Calculated properties

rev-vdW-DF2 run on bare W(110), ordered monolayer of the thiol C11H24OS (R-SH → RS* + ½ H2, R = 11-hydroxyundecyl), 4.72 molecules per nm², 1 per cell (remark: this kind of calculation missed its lab check; such tilts were far too large) finished: inclination of the molecular tails to the surface normal = 35 degrees